First-principles data

formula & space group & theory & volume [Å³/atom] \\
\hline
HfRu$_{3}$B & Pm$\bar{3}$m & mBEEF & 13.4 \\